Calculated properties

With r²SCAN, we obtain for BaSrTiSnO6 (F-43m) (remark: doubtful: it includes the strain energy of another functional's geometry) an energy of mixing ΔE_mix (reference states: Ba2TiSnO6 and Sr2TiSnO6, both in space group Fm-3m) of 6.688 meV per atom.